DFT results

formula	symmetry	case	functional	onset of strong absorption (10 per μm) [eV]	reflectance at 589 nm [%]	refractive index at 589 nm	extinction coefficient at 589 nm	refractive index at 193 nm	extinction coefficient at 193 nm
InTaO4	I41md	neutral vacancy on the oxygen sublattice (next to 2 In and 1 Ta), 24 atoms per supercell	r2SCAN meta-GGA	2.616	18.25	2.491	0.000	2.035	1.465